1. InGa4BP6 [P3m1], neutral P-on-Ga antisite (site 3 of 4), 48-atom cell: rev-vdW-DF2 calculated occupied-unoccupied gap 0.000 eV
2. Ga₅Al₂As₄Sb₃ [P1], neutral Sb antisite on the Ga site (site 5 of 5), 42 atoms per supercell: HSE calculated occupied-unoccupied gap 0.185 eV, total spin magnetic moment of the cell 0.000 Bohr magnetons, largest local magnetic moment (spin contribution) 0.000 Bohr magnetons
3. Si₇GeSn₆ [Imm2], neutral missing Sn atom (site 5 of 6), 28 atoms per supercell: HSE calculated occupied-unoccupied gap 0.000 eV
4. In2Ga5Sb7 [R3m], neutral Ga vacancy (site 4 of 5), 42-atom cell: HSE (remark: doubtful: the moment doesn't fit the electron count, so bands are partly filled on this k-mesh) calculated occupied-unoccupied gap 0.000 eV, total spin magnetic moment of the cell 0.500 Bohr magnetons, largest local magnetic moment (spin contribution) 0.072 Bohr magnetons
5. H4Pb2CuO4Cl2 [P4mm], Se substituting for Cl (1-fold site), 1 in 4: MN15 calculated occupied-unoccupied gap 2.686 eV, total spin magnetic moment of the cell 3 Bohr magnetons, largest local magnetic moment (spin contribution) 0.739 Bohr magnetons
6. Hf₂PtS₆ [P3̄m1], substitutional As on the S site (site 3 of 3), substituted fraction x = 1/24: GGA-PBEsol calculated occupied-unoccupied gap 0.000 eV
7. C40 MoSi₂, substitutional Mn on the Si site, substituted fraction x = 1/18: optB86b-vdW+SOC (remark: doubtful: the moment doesn't fit the electron count, so bands are partly filled on this k-mesh) calculated occupied-unoccupied gap 0.000 eV
8. epsilon-InSe [P-6m2], Cr substituting for In (site 1 of 2), 6.25% Cr: HSEsol calculated occupied-unoccupied gap 0.000 eV, total spin magnetic moment of the cell 3 Bohr magnetons, largest local magnetic moment (spin contribution) 3.532 Bohr magnetons